Computed values

Within r²SCAN molecular dynamics, one impact of a neutral 25 eV C atom on bare Si(100) p(2x2) slab with tilted dimers (incident along the normal, on a line that passes 1.79 Å from Si at the top and 0.84 Å from Si 1.4 Å below the top, slab at 0 K) (remark: not checked against measurements; not converged with the k-mesh; one trajectory, not a mean) is found to have a relaxed vertical depth of the C left in or on the host, below its highest atom, negative above of 2.1 Å, a N_broken, slab bonds still broken between remaining atoms after relaxing of 11 and a newly formed bond count in the slab among the atoms that remain, after relaxation of 12.